gaseous SnBr by PBE0-D3(BJ) (remark: spin-orbit coupling is treated only roughly) -> d(Sn-Br), centre to ligand 2.514 Å, IAO atomic charge at the Sn centre 0.32 e, QTAIM charge on the central Sn 0.56 e